Crystal & Symmetry & Theory & Result \\
\hline
Cs$_2$VCl$_5$F & I4mm & r2SCAN+U+rVV10 & F 2p orbital occupancy per atom 5.5; band center ε_2p − E$_{VBM}$ of occupied F states -4.52 eV \\
BaTeO3 & P21/c & DFT-r2SCAN & O 2p orbital occupancy per atom 5.1; band center ε_2p − E$_{VBM}$ of occupied O states -1.82 eV \\
FrTa(AsO4)2 & C2/m & DFT-r2SCAN & Ta 5d orbital occupancy per atom 2.3; band center ε_5d − E$_{VBM}$ of occupied Ta states -4.16 eV; As 4s orbital occupancy per atom 0.5; band center ε_4s − E$_{VBM}$ of occupied As states -8.49 eV; As 4p orbital occupancy per atom 1.2; band center ε_4p − E$_{VBM}$ of occupied As states -4.53 eV \\
ThP2O7 & Pa-3 & DFT-r2SCAN & O 2p orbital occupancy per atom 4.9; band center ε_2p − E$_{VBM}$ of occupied O states -2.32 eV \\
Sr$_2$ZrVO$_6$ & P-1 & r2SCAN+U & Zr 4d orbital occupancy per atom 1.9; band center ε_4d − E$_{VBM}$ of occupied Zr states -4.27 eV; V 3d orbital occupancy per atom 2.9; band center ε_3d − E$_{VBM}$ of occupied V states -3.60 eV; O 2p orbital occupancy per atom 5.1; band center ε_2p − E$_{VBM}$ of occupied O states -3.29 eV \\
Y$_3$Ir$_2$PdIn$_2$Sn & Amm2 & DFT-r2SCAN & Y 4d orbital occupancy per atom 2.0; E$_F$-referenced center of mass of the occupied Y 4d partial DOS -2.51 eV; Ir 5d orbital occupancy per atom 8.2; E$_F$-referenced center of mass of the occupied Ir 5d partial DOS -2.32 eV; Pd 4d orbital occupancy per atom 9.3; E$_F$-referenced center of mass of the occupied Pd 4d partial DOS -3.54 eV \\
Zr$_2$FeGa$_3$ & P6$_3$/mmc & DFT-r2SCAN & Zr 4d orbital occupancy per atom 3.1; E$_F$-referenced center of mass of the occupied Zr 4d partial DOS -1.77 eV; Fe 3d orbital occupancy per atom 6.7; E$_F$-referenced center of mass of the occupied Fe 3d partial DOS -2.63 eV; Ga 4s orbital occupancy per atom 1.0; E$_F$-referenced center of mass of the occupied Ga 4s partial DOS -7.14 eV \\
Sr$_8$Sb$_4$OF$_2$ & I4/mmm & r2SCAN+rVV10 & Sb 5s orbital occupancy per atom 1.8; band center ε_5s − E$_{VBM}$ of occupied Sb states -8.08 eV; Sb 5p orbital occupancy per atom 5.0; band center ε_5p − E$_{VBM}$ of occupied Sb states -1.14 eV; O 2p orbital occupancy per atom 5.4; band center ε_2p − E$_{VBM}$ of occupied O states -3.11 eV \\
KGeAsTe$_3$ & P2$_1$/m & r2SCAN+rVV10 & K 3p orbital occupancy per atom 6.0; band center ε_3p − E$_{VBM}$ of occupied K states -14.65 eV; Ge 4s orbital occupancy per atom 1.7; band center ε_4s − E$_{VBM}$ of occupied Ge states -7.64 eV; Ge 4p orbital occupancy per atom 2.4; band center ε_4p − E$_{VBM}$ of occupied Ge states -3.68 eV \\
C$_{18}$H$_{18}$N$_2$O$_8$ & P-1 & r2SCAN+rVV10 & C 2p orbital occupancy per atom 2.6; band center ε_2p − E$_{VBM}$ of occupied C states -4.68 eV; H 1s orbital occupancy per atom 0.6; band center ε_1s − E$_{VBM}$ of occupied H states -5.43 eV; O 2p orbital occupancy per atom 4.7; band center ε_2p − E$_{VBM}$ of occupied O states -3.33 eV \\
MnInHfS$_3$ & Cmcm & DFT-r2SCAN & Mn 3d orbital occupancy per atom 5.5; E$_F$-referenced center of mass of the occupied Mn 3d partial DOS -3.56 eV; In 5s orbital occupancy per atom 1.7; E$_F$-referenced center of mass of the occupied In 5s partial DOS -4.56 eV; In 5p orbital occupancy per atom 1.3; Hf 5d orbital occupancy per atom 2.8 \\
Heusler Co$_2$MnGa & - & DFT-r2SCAN & Co 3d orbital occupancy per atom 7.9; E$_F$-referenced center of mass of the occupied Co 3d partial DOS -1.63 eV; Mn 3d orbital occupancy per atom 5.7; E$_F$-referenced center of mass of the occupied Mn 3d partial DOS -2.16 eV; Ga 4s orbital occupancy per atom 1.2; E$_F$-referenced center of mass of the occupied Ga 4s partial DOS -7.47 eV \\